First-principles data

Crystal  Symmetry  System  Method  Result  observed
Lu5Si3C  P63/mcm  (10-11) surface  r2SCAN  work function φ 2.98 eV  -
YAgBi22Al8O48  Pm  -  r²SCANh  magnetic moment per atom 0.00 μ_B/atom  -
ordered Hf₀.₅Ti₀.₅N  P6₃/mmc, #194  (101̄0) facet  r2SCAN  surface energy per unit area 2.17 J/m2  -
Mg2SnGeP4  I-4  -  HSE06  computed direct gap Eg^dir 2.27 eV; computed Eg^SOC 2.25 eV; density ρ 3.22 g/cm³; E_hull (compound itself excluded from the hull) 6 meV/atom  -
CdF₄Sn  C2/c, #15  -  PBEsol  cell volume per atom 15.4 A^3/atom  -
Au₃Cu₂  P4₁32, #213  -  r2SCAN  weighted surface energy γ̄ (Wulff shape) 1.11 J/m2; flatness of the crystal's equilibrium form 1; elongation of the equilibrium crystal habit 1; sphericity Ψ of the equilibrium particle shape 0.98; E_form (5 nm NP) 0.110 eV atom⁻¹  Cu0.4Au0.6 (alloy): mean surface energy 0.91 J/m² (1123 K)
CdHgMg₂Se₄  I4̄2m, #121  -  G0W0 with spin-orbit coupling  computed bandgap energy 2.28 eV  -
Lu₂O₇Pb₂  Fd3̄m, #227  (310) facet  r2SCAN  surface energy per unit area 1.27 J/m2  -
Ba2Sr(O2)3  C2/m  -  r2SCAN  cell volume per atom 15.7 A^3/atom  -
NbO₆PtY  Pna2₁, #33  -  r2SCAN  density ρ 7.25 g/cm³; E_hull (compound itself excluded from the hull) 56 meV/atom; cohesive energy per atom 6.16 eV atom⁻¹  -
Ag₇Ga₇MnNaO₈S₈  P1, #1  -  HSE06  computed direct gap Eg^dir 1.23 eV  -
Hf₂Ni₃Si₅  Ibam, #72  -  r2SCAN  magnetic moment per atom 0.00 μ_B/atom  -
Ho₂NaO₄Rb  P6̄m2, #187  -  r2SCAN  density ρ 6.84 g/cm³  -
Be₄Co₃Ni  Im3̄m, #229  -  r2SCAN  cell volume per atom 8.5 A^3/atom  -
CuBe3AlO5  R-3m  -  r2SCAN  bulk modulus 209 GPa  -
InNi₄Sc  F4̄3m, #216  (110) facet, spin-unpolarized  r2SCAN  work function φ 4.15 eV  -